Calculated properties

Q: What does TM give for Ba2SrSc4O9 (space group R-3m, no. 166) (remark: doubtful: the cell and its end members may not have kept one structure)?
A: The energy of mixing from Ba3Sc4O9 and Sr3Sc4O9 in the R-3m structure is 12.29 meV/atom.